Computed values

Crystal & Space group & Case & Functional & Remark & Work function Φ [eV] \\
\hline
Ir$_{2}$NiCu$_{2}$Al$_{5}$ & Amm2 & (010) surface, 6.3 Å thick film & HSE06 & - & 4.8 \\
BaCu2In & P63/mmc & (10-10) surface, 3.9 Å film & PBEsol & - & 3.3 \\
PtPdTe$_{3}$S & - & copper substituting for platinum (CuPt) in a sheet, on 1 of 4 sublattice sites & HSE06 & doubtful & 4.8 \\
Pt$_{2}$NiCuAl$_{6}$ & Cm & (010) surface, 8.3 Å thick film & r2SCAN & - & 4.8 \\
TiSbSe4 & C2/m & sheet, 3 layers & rVV10 & - & 5.8 \\
ThAu2In & - & (110) film, about 12 Å thick, with Hg for the outermost Au & r2SCAN & - & 4.0 \\
Sc$_{3}$SeS$_{2}$ & Immm & (001) surface, 11.1 Å thick film & PBEsol & - & 3.0 \\
Ag$_{2}$Cu$_{3}$ & - & slab model of the (101) surface, ~8 Å thick, outermost Ag replaced by Ir & rVV10 & - & 5.1 \\
IrRh$_{2}$Pt & R$\bar{3}$m & (11$\bar{2}$0) surface, 5.4 Å thick film & HSE12s & - & 5.1 \\
Ta$_{3}$WSe$_{8}$ & - & freestanding sheet & r2SCAN & - & 5.5 \\
Pd3AgCu2 & P-3m1 & (10-10) surface, 4.7 Å film & LDA & - & 5.2 \\
Ca$_{3}$AgIn$_{2}$ & P4/mmm & (110) surface, 5.2 Å thick film & r²SCAN+SOC & doubtful & 3.0 \\
Pd4Ni & - & (001) film, about 9 Å thick ({100} on the underlying cubic axes), with Pt for the outermost Pd & LDA & - & 6.1 \\
BiSb$_{2}$Te$_{4}$ & R$\bar{3}$m & freestanding sheet, 2-layer slab & rVV10 & - & 4.5 \\
SrMg2Ag & Cmcm & (001) surface, 16.9 Å film & mTASK & - & 2.9 \\
Gd$_{2}$AgZn & P4/mmm & (110) surface, 5.1 Å thick film & HISS & - & 3.3 \\